Crystal  Symmetry  Theory  D_calc [g/cm³]  Energy above the convex hull of competing phases [meV atom⁻¹]  Cohesive energy [eV per atom]  DOS(EF) [per eV per atom]
Sc2TaC2Br  R-3m  DFT (r2SCAN)  6.42  183  6.33  0.35